First-principles data

Formula & System & Method & Shortest bond from adsorbate Al to surface Ru [Å] & Shortest bond from adsorbate O to surface Ru [Å] & Shortest bond from adsorbate H to surface Ru [Å] & Longest C-C bond length within the adsorbate [Å] & Longest Al-O bond length within the adsorbate [Å] & C-O bond length within the adsorbate [Å] \\
\hline
AlH(acac) adsorbed on Ru(0001) & acac: acetylacetonate & rev-vdW-DF2 & 2.46 & 2.32 & 1.70 & 1.50 & 1.87 & 1.30 \\